Simulation summary

compound & system & theory & remark & log10(k/s⁻¹) from the adsorbed state at 400 °C \\
\hline
a-Al2O3 slab with 7.2 surface OH per nm² & reaction MoF6 → MoF5* + F* at a full inhibitor layer of ethanol (bound by EtOH + OH* → C2H5O* + H2O; 5.4 per nm²), surface cell area 1.11 nm², p = 10 Pa & transition-state theory on optB88-vdW//r2SCAN+rVV10 & not checked against measurements; one patch of a glass that a learned potential made; the slab has a lower form; with estimated vibrations & 6.7 \\